AgCu<sub>4</sub>NiSn<sub>2</sub> [Pm, monoclinic], under biaxial strain of +1.6% in the (010) plane
functional: MACE-MPA-0 (machine-learned potential)
V/N: 15.2 Å³ per atom